First-principles data

compound	space group	case	method	remark	result
α-aluminum trifluoride	R-3c, No. 167	Sb atom occupying an Al lattice site (SbAl)	HSE06	a further charge may be stable	highest stable charge 2 e
zinc-blende InSb	F-43m	F on Sb's site	r2SCAN+rVV10 with HSE06 band edges	a charge may not be stable; a further charge may be stable; this method missed its lab check	highest stable charge 2 e; lowest stable charge 0.00 e
hafnium dioxide	Pca21, No. 29	As interstitial (As_i)	DD-RSH-CAM	a lower state may be missing; this method missed its lab check	highest stable charge 5 e
indium gallium zinc oxide	R3m, No. 160	Ar interstitial (Ar_i)	HSE06	the carriers may be the host's own; a lower state may be missing; this method missed its lab check	highest stable charge 2 e; lowest stable charge 0.00 e